Formula; Space group; System; Functional; Calculated energy band gap [eV]; experiment
(010)-oriented H4 Mg1 Sr1 surface; #36; 19.9 Å film; sX-LDA; 3.24; -
YPd2Sn; P63/mmc; (10-10) surface, 11.8 Å film; HSE06; 0.00; bulk YPd2Sn (D0_3 (BiF3 type), Fm-3m): band gap = 0 eV (a metal, no gap)
(110)-oriented Ta1 Ti8 surface; #139; 6.1 Å film; HSEsol; 0.00; -
Ir1 Nb1; #123; -; r²SCAN; 0.00; Ir1 Nb1 (phase not stated): band gap = 0 eV (a metal, no gap)
(110)-oriented Al3 Co1 Ir1 Rh1 surface; #99; 8.3 Å film; HSEsol; 0.00; -
Li2 S4 Si1 Zn1; #5; -; DD-RSH-CAM; 5.10; Li2 S4 Si1 Zn1 (orthorhombic): band gap = 3.9 eV
(100)-oriented Al1 Ni1 W1 surface; #65; 8.1 Å film; HISS+SOC; 0.00; -
Al4 Mg1 Y1; -; slab cut parallel to the (100) plane, about 9 Å thick ({11-20} on the underlying hexagonal axes); HSEsol; 0.00; -